We ran PBEsol ΔSCF on r2SCAN geometries on a Pd_Ti center in rutile titanium dioxide (charge 0, atom: Ti with 6 O at 1.94 to 1.98 Å, 3.6 Å from the defect) (remark: such values missed their lab check, which had only other elements) and found that its core-level Ti 2p binding-energy shift (relative to the perfect crystal) is -0.05 eV.

We ran HISS on an O vacancy near the interface of amorphous La2O3 on amorphous SiO2 (4.9 Å into the amorphous La2O3 from interface 2, at a site bonded to 4 La) (remark: one site in one model; the glass itself may hold the carrier; the same calculation in HSE06 missed its lab check) and found that its transition level above valence band of amorphous La2O3 (+1/0) is 4.81 eV.